DFT results

- (111)-oriented BaF2 surface, reaction Ba(HCOO)2* → Ba vacancy + Ba(HCOO)2(g) at a top Ba atom (originally bonded to 7 F), 1.48 nm² cell: rev-vdW-DF2//r2SCAN+rVV10 (remark: not checked against measurements) ΔE_des of the etch product 4.78 eV
- fluorinated anatase TiO2 (101) slab with 10.3 F atoms per square nanometre, reaction Ti(NMe2)2* + 2 F* → Ti vacancy + TiF2(NMe2)2(g) at a top Ti atom (originally bonded to 4 O and 2 F), 1.16 nm² cell: HSE06-D3(BJ)//r2SCAN+rVV10 (remark: not checked against measurements; a state may be metastable) ΔE_des of the etch product 4.04 eV
- CrF3(01-12) at its fivefold site, reaction CrCl3* → Cr vacancy + CrCl3(g) at a top Cr atom (originally bonded to 5 F), 1.27 nm² cell: HSE06-D3(BJ)//r2SCAN+rVV10 (remark: not checked against measurements; a state may be metastable; includes a rearrangement of the surface) ΔE_des of the etch product 4.06 eV
- fluorinated m-HfO2(-111), F areal density 18.3 × 10¹⁴ cm⁻², reaction Hf(SCH3)2* + 2 F* → Hf vacancy + HfF2(SCH3)2(g) at a top Hf atom (originally bonded to 6 F; already out on the surface, 6.3 Å from its lattice site), in a rebuilt form of the surface, 1.31 nm² cell: rev-vdW-DF2//r2SCAN+rVV10 (remark: not checked against measurements; includes a rearrangement of the surface; the surface has many rebuilt forms, and lower ones may exist; the surface is metastable, as it has a lower form) ΔE_des of the etch product 2.90 eV
- bare hexagonal La2O3(0001), reaction La(tfac)3* + 3 H* (on O) → La vacancy holding 3 H + La(tfac)3(g) (tfac = trifluoroacetylacetonate) at a top La atom (originally bonded to 6 O), 1.20 nm² cell: r2SCAN+rVV10 (remark: not checked against measurements; crowded by its periodic images) ΔE_des of the etch product 4.85 eV
- LaF3(0001), reaction La(CF3COO)3* → La vacancy + La(CF3COO)3(g) at a top La atom (originally bonded to 9 F), 1.33 nm² cell: HSE06-D3(BJ)//r2SCAN+rVV10 (remark: not checked against measurements) ΔE_des of the etch product 6.30 eV
- (110)-oriented NiF2 surface, reaction NiI* + F* → Ni vacancy + NiFI(g) at a top Ni atom (originally bonded to 5 F), 1.20 nm² cell: RPBE//r2SCAN+rVV10 (remark: not checked against measurements) ΔE_des of the etch product 2.20 eV
- α-AlF3(01-12), six-coordinated site, reaction Al(DME)* + 3 F* → Al vacancy + AlF3(DME)(g) (DME = 1,2-dimethoxyethane) at a top Al atom (originally bonded to 6 F), 1.92 nm² cell: ωB97M-V//r2SCAN+rVV10 (remark: not checked against measurements) ΔE_des of the etch product 6.59 eV
- (10-10)-oriented LaCl3 surface, reaction LaBr2* + Cl* → La vacancy + LaClBr2(g) at a top La atom (originally bonded to 8 Cl), 1.96 nm² cell: ωB97M-V//r2SCAN+rVV10 (remark: not checked against measurements) ΔE_des of the etch product 5.51 eV
- (110)-oriented ZnF2 surface, reaction Zn(CF3COO)* + F* → Zn vacancy + ZnF(CF3COO)(g) at a top Zn atom (originally bonded to 5 F), 1.65 nm² cell: r2SCAN+rVV10 (remark: not checked against measurements) ΔE_des of the etch product 4.55 eV
- (100)-oriented LiF surface, reaction Li(OH)* → Li vacancy + Li(OH)(g) at a top Li atom (originally bonded to 5 F), 1.18 nm² cell: ωB97M-V//r2SCAN+rVV10 (remark: not checked against measurements) ΔE_des of the etch product 3.85 eV
- sixfold-coordinated site on ScF3(100), reaction ScBr2* + F* → Sc vacancy + ScFBr2(g) at a top Sc atom (originally bonded to 6 F), 1.62 nm² cell: ωB97M-V//r2SCAN+rVV10 (remark: not checked against measurements; includes a rearrangement of the surface; the vacancy's form may be peculiar to r2SCAN+rVV10) ΔE_des of the etch product 4.89 eV
- (10-14)-oriented CoCl2 surface, reaction Co(NMe2)2* → Co vacancy + Co(NMe2)2(g) at a top Co atom (originally bonded to 5 Cl), 1.49 nm² cell: HSE06-D3(BJ)//r2SCAN+rVV10 (remark: not checked against measurements) ΔE_des of the etch product 3.67 eV
- InF3(01-12), reaction In(CH3CN)* + 3 F* → In vacancy + InF3(CH3CN)(g) at a top In atom (originally bonded to 6 F), 1.17 nm² cell: ωB97M-V//r2SCAN+rVV10 (remark: not checked against measurements) ΔE_des of the etch product 4.55 eV
- (110)-oriented CuCl surface, reaction Cu(PEt3)* + Cl* → Cu vacancy + CuCl(PEt3)(g) at a top Cu atom (originally bonded to 3 Cl), 1.60 nm² cell: ωB97M-V//r2SCAN+rVV10 (remark: not checked against measurements; the whole slab distorted, so it may not be the real surface) ΔE_des of the etch product 2.05 eV
- GaF3(01-12) at its fivefold site, reaction Ga(CF3COO)2* + F* → Ga vacancy + GaF(CF3COO)2(g) at a top Ga atom (originally bonded to 5 F), 2.01 nm² cell: ωB97M-V//r2SCAN+rVV10 (remark: not checked against measurements; a state may be metastable) ΔE_des of the etch product 5.44 eV